[DFT-HSE06] N-vacancy defect near the interface between Al₂O₃ and Al₀.₂₅Ga₀.₇₅N(0001), 1.5 Å into Al₀.₂₅Ga₀.₇₅N from interface 1, Ga face (0001) of Al₀.₂₅Ga₀.₇₅N against Al₂O₃, site bonded to 1 Al + 3 Ga (remark: one site in one model; a metastable level; this method missed its lab check; includes rebonding): vertical trap level above E_V of Al₀.₂₅Ga₀.₇₅N, charge state 0 → -1 = 4.26 eV, ionic relaxation energy in charge state -1 after a vertical transition from charge state 0 = 0.93 eV, vertical trap level above E_V of Al₀.₂₅Ga₀.₇₅N, charge state -1 → 0 = 2.36 eV, ionic relaxation energy in charge state 0 after a vertical transition from charge state -1 = 0.97 eV, ΔQ = (Σ m_i ΔR_i²)^½ between charge states 0 and -1 = 3.3 amu^½ Å
[DFT-HSE06] interstitial H near the interface of Si₃N₄ on the polar faces of Al₀.₂₅Ga₀.₇₅N, 1.4 Å into the amorphous Si3N4 from interface 1, the metal face, (0001), of Al0.25Ga0.75N against Si3N4, bonded to 1 N at charge +1, bonded to 1 Si at charge -1 (remark: one site in one model; one charge is only metastable; the H stays a proton, with its electrons on the stack's own atoms; this method missed its lab check): vertical trap level above E_V of Al₀.₂₅Ga₀.₇₅N, charge state 0 → +1 = 2.86 eV, ionic relaxation energy in charge state +1 after a vertical transition from charge state 0 = 1.09 eV, ΔQ = (Σ m_i ΔR_i²)^½ between charge states +1 and 0 = 3.4 amu^½ Å
[DFT-HSE06] N dangling bond (backed by three Ga) near the interface of SiO₂ on the polar faces of Al₀.₂₅Ga₀.₇₅N, distance from interface 2 1.1 Å, within Al₀.₂₅Ga₀.₇₅N, (000-1) N-face in contact with SiO₂ (remark: one site in one model; this method failed its lab check on Si and SiC): vertical trap level above E_V of Al₀.₂₅Ga₀.₇₅N, charge state 0 → -1 = 2.75 eV, ionic relaxation energy in charge state -1 after a vertical transition from charge state 0 = 0.81 eV, vertical trap level above E_V of Al₀.₂₅Ga₀.₇₅N, charge state -1 → 0 = 1.18 eV, ionic relaxation energy in charge state 0 after a vertical transition from charge state -1 = 0.76 eV, ΔQ = (Σ m_i ΔR_i²)^½ between charge states 0 and -1 = 2.2 amu^½ Å